rhombohedral HfSnPtSe<sub>6</sub> (hafnium tin platinum selenide) (No. 146), at 4.5 GPa; r2SCAN+D3(BJ); lattice parameter a 6.372 Å; c 17.14 Å; ρ 7.986 g/cm3; nearest-neighbor distance averaged over all atoms 2.548 Å; shortest Hf–neighbor distance in the first coordination shell 2.650 Å; longest Hf bond length in the first coordination shell 2.665 Å